Calculated properties

Calculations on gaseous SiF2(NH3) (name: amminedifluorosilicon) with binary-encounter-Bethe (BEB) theory on G0W0 levels//ωB97X-D3(BJ) (remark: not checked against measurements) yield a Maxwellian electron-impact ionization rate coefficient at T_e = 2 eV of 2.9e-16 m³/s, a Maxwellian electron-impact ionization rate coefficient at T_e = 3 eV of 1.9e-15 m³/s, a Maxwellian electron-impact ionization rate coefficient at T_e = 5 eV of 1.1e-14 m³/s and a Maxwellian electron-impact ionization rate coefficient at T_e = 10 eV of 5.4e-14 m³/s. Calculations on gaseous TiCl4(CO) (name: carbonyltetrachlorotitanium) with binary-encounter-Bethe (BEB) theory on G0W0 levels//ωB97X-D3(BJ) (remark: not checked against measurements) yield a Maxwellian electron-impact ionization rate coefficient at T_e = 2 eV of 2.9e-16 m³/s, a Maxwellian electron-impact ionization rate coefficient at T_e = 3 eV of 3.1e-15 m³/s, a Maxwellian electron-impact ionization rate coefficient at T_e = 5 eV of 2.3e-14 m³/s and a Maxwellian electron-impact ionization rate coefficient at T_e = 10 eV of 1.3e-13 m³/s. With binary-encounter-Bethe (BEB) theory on G0W0 levels//ωB97X-D3(BJ), we obtain for gaseous Ir(allyl)(CO)3 (name: (allyl)tricarbonyliridium) (remark: not checked against measurements) a Maxwellian electron-impact ionization rate coefficient at T_e = 2 eV of 8.5e-16 m³/s, a Maxwellian electron-impact ionization rate coefficient at T_e = 3 eV of 5.7e-15 m³/s, a Maxwellian electron-impact ionization rate coefficient at T_e = 5 eV of 3.3e-14 m³/s and a Maxwellian electron-impact ionization rate coefficient at T_e = 10 eV of 1.6e-13 m³/s. With binary-encounter-Bethe (BEB) theory on G0W0 levels//ωB97X-D3(BJ), we obtain for gaseous ScMe2(OH) (name: hydroxodimethylscandium) (remark: not checked against measurements) a Maxwellian electron-impact ionization rate coefficient at T_e = 2 eV of 4.9e-16 m³/s, a Maxwellian electron-impact ionization rate coefficient at T_e = 3 eV of 3.6e-15 m³/s, a Maxwellian electron-impact ionization rate coefficient at T_e = 5 eV of 2.1e-14 m³/s and a Maxwellian electron-impact ionization rate coefficient at T_e = 10 eV of 1e-13 m³/s. Calculations on gaseous Co(OMe) (name: methoxocobalt) with binary-encounter-Bethe (BEB) theory on Hartree-Fock orbitals with an ωB97M-V threshold (remark: not checked against measurements; its ionization threshold is unsure; a ground state's spin is unsure; spin-contaminated) yield a Maxwellian electron-impact ionization rate coefficient at T_e = 2 eV of 5.6e-16 m³/s, a Maxwellian electron-impact ionization rate coefficient at T_e = 3 eV of 3.1e-15 m³/s and a Maxwellian electron-impact ionization rate coefficient at T_e = 5 eV of 1.5e-14 m³/s. Calculations on gaseous GeF3I (name: trifluoroiodogermane) with binary-encounter-Bethe (BEB) theory on G0W0 levels//ωB97X-D3(BJ) (remark: not checked against measurements) yield a Maxwellian electron-impact ionization rate coefficient at T_e = 2 eV of 1.5e-16 m³/s, a Maxwellian electron-impact ionization rate coefficient at T_e = 3 eV of 1.5e-15 m³/s, a Maxwellian electron-impact ionization rate coefficient at T_e = 5 eV of 1.1e-14 m³/s and a Maxwellian electron-impact ionization rate coefficient at T_e = 10 eV of 6.4e-14 m³/s. Calculations on gaseous Ni(EtCp)(OH) (name: (ethylcyclopentadienyl)(hydroxo)nickel) with binary-encounter-Bethe (BEB) theory on G0W0 levels//ωB97X-D3(BJ) (remark: not checked against measurements) yield a Maxwellian electron-impact ionization rate coefficient at T_e = 2 eV of 6.5e-16 m³/s, a Maxwellian electron-impact ionization rate coefficient at T_e = 3 eV of 4.6e-15 m³/s, a Maxwellian electron-impact ionization rate coefficient at T_e = 5 eV of 2.8e-14 m³/s and a Maxwellian electron-impact ionization rate coefficient at T_e = 10 eV of 1.5e-13 m³/s. With binary-encounter-Bethe (BEB) theory on G0W0 levels//ωB97X-D3(BJ), we obtain for gaseous TiCpF3 (name: (cyclopentadienyl)trifluorotitanium) (remark: not checked against measurements) a Maxwellian electron-impact ionization rate coefficient at T_e = 2 eV of 2.5e-16 m³/s, a Maxwellian electron-impact ionization rate coefficient at T_e = 3 eV of 2.3e-15 m³/s, a Maxwellian electron-impact ionization rate coefficient at T_e = 5 eV of 1.7e-14 m³/s and a Maxwellian electron-impact ionization rate coefficient at T_e = 10 eV of 1e-13 m³/s. With binary-encounter-Bethe (BEB) theory on Hartree-Fock orbitals with an ωB97M-V threshold, we obtain for gaseous W(NO) (name: nitrosyltungsten) (remark: not checked against measurements; a ground state's spin is unsure; spin-contaminated) a Maxwellian electron-impact ionization rate coefficient at T_e = 2 eV of 7e-16 m³/s and a Maxwellian electron-impact ionization rate coefficient at T_e = 5 eV of 2e-14 m³/s. With binary-encounter-Bethe (BEB) theory on G0W0 levels//ωB97X-D3(BJ), we obtain for gaseous Co(CO)(NO)(NMe3) (name: carbonyl(nitrosyl)(trimethylamine)cobalt) (remark: not checked against measurements; spin-contaminated) a Maxwellian electron-impact ionization rate coefficient at T_e = 2 eV of 9.3e-16 m³/s, a Maxwellian electron-impact ionization rate coefficient at T_e = 3 eV of 5.3e-15 m³/s, a Maxwellian electron-impact ionization rate coefficient at T_e = 5 eV of 2.8e-14 m³/s and a Maxwellian electron-impact ionization rate coefficient at T_e = 10 eV of 1.4e-13 m³/s. Calculations on gaseous FeS2 (name: iron disulfide) with binary-encounter-Bethe (BEB) theory on G0W0 levels//ωB97X-D3(BJ) (remark: not checked against measurements; a ground state's spin is unsure; spin-contaminated) yield a Maxwellian electron-impact ionization rate coefficient at T_e = 2 eV of 4.6e-16 m³/s, a Maxwellian electron-impact ionization rate coefficient at T_e = 3 eV of 3.5e-15 m³/s, a Maxwellian electron-impact ionization rate coefficient at T_e = 5 eV of 2e-14 m³/s and a Maxwellian electron-impact ionization rate coefficient at T_e = 10 eV of 9.3e-14 m³/s. With binary-encounter-Bethe (BEB) theory on G0W0 levels//ωB97X-D3(BJ), we obtain for gaseous GeO2 (name: germanium dioxide) (remark: not checked against measurements) a Maxwellian electron-impact ionization rate coefficient at T_e = 2 eV of 7.1e-17 m³/s, a Maxwellian electron-impact ionization rate coefficient at T_e = 3 eV of 7.9e-16 m³/s, a Maxwellian electron-impact ionization rate coefficient at T_e = 5 eV of 6.4e-15 m³/s and a Maxwellian electron-impact ionization rate coefficient at T_e = 10 eV of 3.7e-14 m³/s. Calculations on gaseous MoBr2(CO)4 (name: dibromotetracarbonylmolybdenum) with binary-encounter-Bethe (BEB) theory on Hartree-Fock orbitals with an ωB97M-V threshold (remark: not checked against measurements) yield a Maxwellian electron-impact ionization rate coefficient at T_e = 2 eV of 7.8e-16 m³/s and a Maxwellian electron-impact ionization rate coefficient at T_e = 3 eV of 5.4e-15 m³/s. Calculations on gaseous Hf(NMe2)3(NEtMe) (name: tris(dimethylamido)(ethylmethylamido)hafnium) with binary-encounter-Bethe (BEB) theory on G0W0 levels//ωB97X-D3(BJ) (remark: not checked against measurements) yield a Maxwellian electron-impact ionization rate coefficient at T_e = 2 eV of 1.9e-15 m³/s, a Maxwellian electron-impact ionization rate coefficient at T_e = 3 eV of 1.2e-14 m³/s, a Maxwellian electron-impact ionization rate coefficient at T_e = 5 eV of 6.7e-14 m³/s and a Maxwellian electron-impact ionization rate coefficient at T_e = 10 eV of 3.2e-13 m³/s. Calculations on gaseous Sn(OMe)4 (name: tetramethoxotin) with binary-encounter-Bethe (BEB) theory on G0W0 levels//ωB97X-D3(BJ) (remark: not checked against measurements) yield a Maxwellian electron-impact ionization rate coefficient at T_e = 2 eV of 3.7e-16 m³/s, a Maxwellian electron-impact ionization rate coefficient at T_e = 3 eV of 3.4e-15 m³/s, a Maxwellian electron-impact ionization rate coefficient at T_e = 5 eV of 2.5e-14 m³/s and a Maxwellian electron-impact ionization rate coefficient at T_e = 10 eV of 1.4e-13 m³/s. Calculations on gaseous InCl(NH2) (name: amidochloroindium) with binary-encounter-Bethe (BEB) theory on G0W0 levels//ωB97X-D3(BJ) (remark: not checked against measurements) yield a Maxwellian electron-impact ionization rate coefficient at T_e = 2 eV of 4.2e-16 m³/s, a Maxwellian electron-impact ionization rate coefficient at T_e = 3 eV of 3e-15 m³/s, a Maxwellian electron-impact ionization rate coefficient at T_e = 5 eV of 1.8e-14 m³/s and a Maxwellian electron-impact ionization rate coefficient at T_e = 10 eV of 8.3e-14 m³/s.